Simulation summary

* gaseous Ge(NMe2)3, name: tris(dimethylamido)germanium: binary-encounter-Bethe (BEB) theory on Hartree-Fock orbitals with an ωB97M-V threshold (remark: not checked against measurements) electron-impact ionisation rate coefficient for Maxwellian electrons at kT = 2 eV 1.1e-15 m³/s, electron-impact ionisation rate coefficient for Maxwellian electrons at kT = 3 eV 6.7e-15 m³/s, electron-impact ionisation rate coefficient for Maxwellian electrons at kT = 5 eV 3.7e-14 m³/s, electron-impact ionisation rate coefficient for Maxwellian electrons at kT = 10 eV 1.8e-13 m³/s